Simulation summary

## C11H12ClNO4 (#2)
r²SCAN + SOC results
valence-band spin splitting: 0.00 meV
linear spin-splitting coefficient for holes: 0.00 eV Å
conduction band spin-splitting energy: 0.00 meV
spin-splitting coefficient αCB: 0.00 eV Å

## Tl2Ca3F8 (#12)
r²SCAN+rVV10 results
energy above the convex hull: 128 meV per atom
E_coh: 4.84 eV atom⁻¹
density: 4.49 g/cc
SOC-corrected formation energy: -3.393 eV atom⁻¹

## Y2AgZn3 (#69)
r2SCAN results
nearest-neighbour spacing d(Zn–Zn): 2.54 Å
closest Ag–Zn contact distance: 2.64 Å
closest Y–Zn contact distance: 3.10 Å
closest Y–Ag contact distance: 3.13 Å

## CsKUCl6 (P-31c)
r²SCAN+U shifted to the HSE06 gap results
refractive index extrapolated to infinite wavelength: 1.56
electronic dielectric constant: 2.44
n(589 nm): 1.58
birefringence in the long-wavelength limit: 0.010
birefringence (λ = 589 nm): 0.011
Vd: 37